Computed values

## amorphous Al$_{2}$O$_{3}$ surface with an OH density of 7.2 nm⁻², MoCl5 adsorbed on a full inhibitor layer of phenol (bound by phenol + OH* → C6H5O* + H2O; 3.6 per nm²), simulation cell cross-section 1.11 nm²
HSE06-D3(BJ)//r2SCAN+rVV10 results
remark: not checked against measurements; one patch of a glass that a learned potential made; the slab has a lower form
molecular adsorption energy (negative if bound): -0.77 eV

## amorphous HfO$_{2}$ surface with an OH density of 6.7 nm⁻², H2O adsorbed on a full inhibitor layer of CF3COOH (bound by CF3COOH + OH* → C2O2F3* + H2O; 4.2 per nm²), simulation cell cross-section 1.19 nm²
HSE06-D3(BJ)//r2SCAN+rVV10 results
remark: r2SCAN+rVV10 missed its lab check on layers' densities and losses; one patch of a glass that a learned potential made
molecular adsorption energy (negative if bound): -1.13 eV